| Formula | Case | Theory | Remark | Reaction energy (each species adsorbed separately) [eV] |
|---|---|---|---|---|
| the reaction CH3CH2I* → C2H5* + I* on Rh(111) precovered with 9.9 CO per nm² | 1.01 nm² cell | RPBE//rev-vdW-DF2 | not checked against measurements | 0.53 |